At the r²SCAN level, Pr2Ni2O7 [Fd-3m] shows a modulus of rigidity of 90 GPa and a Young's modulus of 233 GPa.
At the r²SCAN level, tetragonal B₄Cs₄O₁₆SiTi₃(103) surface [I4̄2m] (remark: may be polar) shows an E_surf of 0.92 J m⁻².
At the r²SCAN level, monoclinic O₉Se₂V₂ [P2₁/c] shows a mass density of 3.85 g/cc, a formation energy ΔEcp relative to the most competing phases of -2 meV/atom and an atomisation energy per atom of 4.75 eV per atom.
At the r²SCAN level, half-Heusler PtSnZr (temperature: 300) shows a lattice contribution to the thermal conductivity at 300 K, maximized over direction (Boltzmann equation, r2SCAN functional) of 16.74 W/(m·K), a direction-averaged phonon thermal conductivity of the isotopically pure crystal at 300 K from the Boltzmann transport equation with r2SCAN of 17.66 W/(m·K), a four-phonon (4ph) share of scattering among the phonons responsible for heat transport at 300 K from the Peierls–Boltzmann equation in r2SCAN of 5.2 %, a phonon MFP at 50% of cumulative κL at 300 K from the Boltzmann transport equation with r2SCAN of 62.6 nm, a lattice thermal conductivity along the a axis at 300 K from the Boltzmann transport equation with r2SCAN of 16.74 W/(m·K) and a lattice thermal conductivity along the b axis at 300 K (BTE, r2SCAN) of 16.74 W/(m·K).
According to r²SCAN, hexagonal Li₂Pd₃Rh₃Ru₁₂ [P6̄m2] has a formation energy from the elements of -0.07 eV per atom.
According to r²SCAN, tetragonal Bi₄O₁₂Ra₃ [P4/mmm] has a modulus of rigidity of 66 GPa and a Young's modulus of 168 GPa.
At the Boltzmann equation in r2SCAN level, triclinic Al₁₀F₃₆MgNiTl₂ [P1̄] (temperature: 300) shows a r2SCAN average phonon linewidth-to-frequency ratio at 300 K of 2.1 % and a relative coherence contribution to the lattice thermal conductivity at 300 K (BTE, r2SCAN) of 40.15 %.
At the r2SCAN+rVV10 level, tetragonal O₈TiZr₃ [I4̄2m] shows a mass density of 5.66 g/cc, a formation energy ΔEcp relative to the most competing phases of 18 meV/atom and an atomisation energy per atom of 7.48 eV per atom.